Calculated properties

Within DFT (r2SCAN), rhombohedral Ba₂LaRh₉ (R-3m, no. 166) is found to have a number of electrons in occupied 5p states per Ba atom of 5.9, an occupied Ba 5p band centre relative to E_F of -12.76 eV, a number of electrons in occupied 5d states per La atom of 2.0, an occupied La 5d band centre relative to E_F of -2.55 eV, a number of electrons in occupied 4f states per La atom of 0.2 and an occupied La 4f band centre relative to E_F of -1.66 eV.
CoFeAlO4 (P41) was studied in r2SCAN+U, where its EFG tensor eigenvalue V_zz for Co equals 10.5 ×10²¹ V/m², its cobalt electric field gradient (EFG) asymmetry parameter equals 0.62, its magnitude of e²qQ/h at the Co site equals 107 MHz, its highest ν_NQR(Co) equals 21.9 MHz, its EFG tensor eigenvalue V_zz for Fe equals 2.76 ×10²¹ V/m² and its iron electric field gradient (EFG) asymmetry parameter equals 0.42.
Within r2SCAN+rVV10, tetragonal CaLa₂MgN (P4/mmm, no. 123) is found to have a bulk resistivity times mean free path along the axis where the product is largest of 17.7 ×10⁻¹⁶ Ω m².
Within DFT (r2SCAN), trigonal Y₉Al₃N₂ (P-3m1, no. 164) is found to have an electron count per formula unit in the interstitial region of 0.67.
Within DFT (r2SCAN), tetragonal Sc₂Ir₅ZnSi₂ (P4/mbm, no. 127) is found to have an average interband ε₂ between 800 and 2500 nm of 39.
triclinic MnMoO₃(SeO₃)·H₂O (P-1, no. 2) was studied in r2SCAN+U, where its C44 equals 28.3 GPa, its C55 equals 31.2 GPa, its C66 equals 37.0 GPa, its C14 equals -4.0 GPa, its C15 equals -9.7 GPa and its C16 equals -15.5 GPa.
rhombohedral La₂CuZnO₆ (R-3, no. 148) was studied in DFT (r2SCAN), where its density of electronic states at ε_F equals 0.14 per eV per atom.
Within DFT (r2SCAN), hexagonal Sc₆NiSe₂ (P-62m, no. 189) is found to have an imaginary part of the dielectric constant due to interband transitions at 3 eV of 11 and an imaginary part of the dielectric constant due to interband transitions at 5 eV of 7.2.
orthorhombic Ca₆AgGa₅ (Cmmm, no. 65) was studied in DFT (r2SCAN), where its CIELAB lightness equals 81, its CIE a* equals 4, its yellowness (b*) equals 5 and its C* value in CIELAB color space equals 6.
tetragonal BaIn₂Sn₂ (I4/mmm, no. 139) was studied in DFT (r2SCAN), where its mean Bader effective charge Q_B of Ba equals 1.32 e, its mean Bader effective charge Q_B of In equals -0.15 e and its mean Bader effective charge Q_B of Sn equals -0.50 e.
Within DFT (r2SCAN), tetragonal Sc₄NbRu₅ (P4/mmm, no. 123) is found to have a position of the reflectivity dip of 580 nm and a reflectance at the local minimum of the reflection spectrum of 46 %.
Within DFT (r2SCAN), hcp Au is found to have a σ_abs/V for a small spherical nanoparticle in water at λ = 400–700 nm of 31 μm²/μm³ and a σ_abs/V for a small spherical nanoparticle in water at λ = 700–1350 nm of 0.89 μm²/μm³.
Within r2SCAN+U+rVV10, rhombohedral MnTeF₂ (R-3m, no. 166) is found to have an imaginary part of the dielectric constant due to interband transitions at 0.5 eV of 0.00, an imaginary part of the dielectric constant due to interband transitions at 0.75 eV of 0.00, an imaginary part of the dielectric constant due to interband transitions at 1 eV of 0.00, an imaginary part of the dielectric constant due to interband transitions at 1.25 eV of 0.00, an imaginary part of the dielectric constant due to interband transitions at 1.5 eV of 0.01 and an imaginary part of the dielectric constant due to interband transitions at 2 eV of 0.40.
Within DFT (r2SCAN), tetragonal Y₃Si₆N₁₁ (P4bm, no. 100) is found to have an average Bader volume per Y atom of 13.6 Å³, an average Bader volume per Si atom of 3.1 Å³ and an average Bader volume per N atom of 16.2 Å³.
tetragonal ZrTi₂Ga (P4/mmm, no. 123) was studied in DFT (r2SCAN), where its ħω_p equals 2.32 eV, its rms Fermi velocity ⟨v_F²⟩^(1/2) equals 2.68 ×10⁵ m/s, its bulk resistivity × electron mean free path equals 26.5 ×10⁻¹⁶ Ω m², its smallest principal plasma frequency equals 2.04 eV, its largest principal plasma frequency equals 2.44 eV and its figure of merit ρλ along the optimal transport axis equals 24.0 ×10⁻¹⁶ Ω m².
Within r2SCAN + spin-orbit coupling, tetragonal Sr₅OS₄ (I4, no. 79) is found to have a SOC-induced split-off energy of the valence band of 0.095 eV, a spin-orbit-induced spin splitting in the valence band of 0.00 meV and a spin splitting of the conduction band of 0.00 meV.
cubic TaFe (Pm-3m, no. 221) was studied in DFT (r2SCAN), where its nearest-neighbour bond length d(Ta–Fe) equals 2.65 Å.
Within DFT (r2SCAN), tetragonal Y₂MoC₂ (P4₂/mnm, no. 136) is found to have an EFG tensor eigenvalue V_zz for Y of -13.6 ×10²¹ V/m², an yttrium electric field gradient (EFG) asymmetry parameter of 0.05, an EFG tensor eigenvalue V_zz for Mo of -8.58 ×10²¹ V/m², a molybdenum electric field gradient (EFG) asymmetry parameter of 0.13, a magnitude of e²qQ/h at the Mo site of 4.57 MHz and a highest ν_NQR(Mo) of 1.37 MHz.
trigonal LiAgPtF₆ (P-31c, no. 163) was studied in DFT (r2SCAN), where its EFG tensor eigenvalue V_zz for F equals 20.8 ×10²¹ V/m² and its fluorine electric field gradient (EFG) asymmetry parameter equals 0.23.
Within DFT (r2SCAN), orthorhombic CrMnB (Fddd, no. 70) is found to have a shortest B–B distance of 2.12 Å, a nearest-neighbour bond length d(Mn–B) of 2.18 Å and a nearest-neighbour bond length d(Cr–B) of 2.20 Å.
monoclinic C₅H₇N₂O₃PZn (P2₁/c, no. 14) was studied in r2SCAN+rVV10, where its electron effective mass m_e* along the c direction equals 2.0 m0 and its m_e* along b equals 6.7 m0.
Within hybrid DFT (HSE06), Mo3N2Cl11 (Pca21) is found to have a max abs(m) in Mo atomic spheres of 0.54 μ_B.
Within DFT (r2SCAN), tetragonal Zr₅Co₂Cu (I4/mcm, no. 140) is found to have a Zr 4d projected DOS at the Fermi level (states/eV per Zr atom) of 0.68, a Co 3d projected DOS at the Fermi level (states/eV per Co atom) of 0.58 and a Cu 3d projected DOS at the Fermi level (states/eV per Cu atom) of 0.092.
monoclinic Ru₂SbTe₃ (Pm, no. 6) was studied in DFT (r2SCAN), where its Re ε_r at 633 nm wavelength equals 18 and its imaginary relative permittivity (2nk) at 633 nm equals 15.
beta-Cu2V2O7 (C2/c) was studied in DFT (r2SCAN), where its C46 equals -9.6 GPa.
rhombohedral Sc₂ZrC₂ (R-3m, no. 166) was studied in DFT (r2SCAN), where its number of electrons in occupied 3d states per Sc atom equals 1.7, its occupied Sc 3d band centre relative to E_F equals -1.99 eV, its number of electrons in occupied 4d states per Zr atom equals 2.7, its number of electrons in occupied 2p states per C atom equals 3.4 and its occupied C 2p band centre relative to E_F equals -2.39 eV.
Within DFT (r2SCAN), monoclinic Mg₅In₅Ga₂ (C2/m, no. 12) (remark: metallic, and in good metals electrons carry most of the heat) is found to have a ratio of bulk modulus to shear modulus of 3.63, a v_l of 3.56 km s⁻¹, a transverse sound velocity of 1.60 km s⁻¹, an average speed of sound of 1.80 km s⁻¹, a Debye temperature θ_D of 191 K and a minimum lattice thermal conductivity κ_min of 0.48 W/(m K).
tetragonal Zr₄MoAl₃ (P4/mmm, no. 123) was studied in DFT (r2SCAN), where its unscreened Drude ħω_p equals 2.24 eV, its smallest principal value of unscreened ħω_p equals 1.52 eV, its lowest volume plasmon energy E_p equals 16.24 eV, its opaque-surface solar absorptance α_sol equals 41 %, its luminous transmittance of a 10 nm thick film equals 16 % and its spectral width of the hyperbolic regime equals 0.00 eV.
CePdPb (P-62m) was studied in DFT (r2SCAN), where its magnitude of the spin contribution to the cerium magnetic moment in the presence of SOC equals 1.01 μ_B and its total spin magnetic moment with spin-orbit coupling equals 1.07 μB per formula unit.
Within r2SCAN+rVV10, monoclinic Na₃AgPu₂Se₆ (C2/m, no. 12) is found to have a magnetization M of 0.0 μB/atom.
Within DFT (r2SCAN), Gd2Nb3Ge4 (Pnma) is found to have an average Bader volume per Gd atom of 17.3 Å³, an average Bader volume per Nb atom of 16.7 Å³ and an average Bader volume per Ge atom of 21.8 Å³.
Within DFT (r2SCAN), LaPdAlGe2 (I-4m2) is found to have a number of electrons in occupied 5d states per La atom of 2.2, an occupied La 5d band centre relative to E_F of -2.89 eV, a number of electrons in occupied 4f states per La atom of 0.2, an occupied La 4f band centre relative to E_F of -2.02 eV, a number of electrons in occupied 4d states per Pd atom of 9.3 and an occupied Pd 4d band centre relative to E_F of -3.83 eV.